First-principles data

Sn5Rh3Sr2 (space group No. 72)
functional: DFT (r2SCAN)
mean Bader charge on strontium atoms: 1.37 e
mean Bader charge on rhodium atoms: -0.95 e
mean Bader charge on tin atoms: 0.02 e

AlRhSc4 (space group No. 216)
functional: DFT (r2SCAN)
mean Bader charge on scandium atoms: 1.19 e
mean Bader charge on rhodium atoms: -2.84 e
mean Bader charge on aluminum atoms: -1.76 e

Sn2Rh4Ni2B (space group No. 139)
functional: DFT (r2SCAN)
mean Bader charge on nickel atoms: 0.06 e
mean Bader charge on rhodium atoms: -0.46 e
mean Bader charge on tin atoms: 0.83 e
mean Bader charge on boron atoms: 0.09 e

Pd8Mo2V (space group No. 12)
functional: DFT (r2SCAN)
mean Bader charge on vanadium atoms: 1.27 e
mean Bader charge on molybdenum atoms: 0.81 e
mean Bader charge on palladium atoms: -0.36 e

CrFe3Rh4 (space group P4/mmm)
functional: DFT (r2SCAN)
mean Bader charge on chromium atoms: 0.91 e
mean Bader charge on iron atoms: 0.67 e
mean Bader charge on rhodium atoms: -0.73 e

K7O2Cl3 (space group No. 139)
functional: r2SCAN+rVV10
mean Bader charge on potassium atoms: 0.81 e
mean Bader charge on oxygen atoms: -1.51 e
mean Bader charge on chlorine atoms: -0.87 e

VCr2Ag2S6 (space group No. 12)
functional: DFT (r2SCAN)
mean Bader charge on silver atoms: 0.42 e
mean Bader charge on chromium atoms: 1.40 e
mean Bader charge on vanadium atoms: 1.62 e
mean Bader charge on sulfur atoms: -0.88 e

GaSb2Te2Cl4 (space group No. 2)
functional: r2SCAN+rVV10
mean Bader charge on gallium atoms: 1.64 e
mean Bader charge on antimony atoms: 0.62 e
mean Bader charge on tellurium atoms: -0.21 e
mean Bader charge on chlorine atoms: -0.61 e

LiAcSi (space group P63/mmc)
functional: DFT (r2SCAN)
mean Bader charge on lithium atoms: 0.84 e
mean Bader charge on actinium atoms: 1.59 e
mean Bader charge on silicon atoms: -2.42 e

AlSr3N3 (space group No. 176)
functional: DFT (r2SCAN)
mean Bader charge on strontium atoms: 1.43 e
mean Bader charge on aluminum atoms: 2.23 e
mean Bader charge on nitrogen atoms: -2.18 e

RhHg2AgF8 (space group No. 10)
functional: r2SCAN+rVV10
mean Bader charge on silver atoms: 0.82 e
mean Bader charge on mercury atoms: 1.34 e
mean Bader charge on rhodium atoms: 1.69 e
mean Bader charge on fluorine atoms: -0.65 e

MnYSi (space group No. 129)
functional: DFT (r2SCAN)
mean Bader charge on yttrium atoms: 1.51 e
mean Bader charge on manganese atoms: 0.30 e
mean Bader charge on silicon atoms: -1.81 e

ordered Rb0.625K0.375H (space group No. 166)
functional: r2SCAN+rVV10
mean Bader charge on rubidium atoms: 0.77 e
mean Bader charge on potassium atoms: 0.79 e
mean Bader charge on hydrogen atoms: -0.77 e

Pt4MgSc3 (space group No. 123)
functional: DFT (r2SCAN)
mean Bader charge on scandium atoms: 1.68 e
mean Bader charge on magnesium atoms: 1.62 e
mean Bader charge on platinum atoms: -1.67 e

GaTi4P (space group No. 124)
functional: DFT (r2SCAN)
mean Bader charge on titanium atoms: 0.79 e
mean Bader charge on gallium atoms: -1.45 e
mean Bader charge on phosphorus atoms: -1.70 e

GaNa4Br5 (space group No. 12)
functional: r2SCAN+rVV10
mean Bader charge on sodium atoms: 0.87 e
mean Bader charge on gallium atoms: 0.65 e
mean Bader charge on bromine atoms: -0.83 e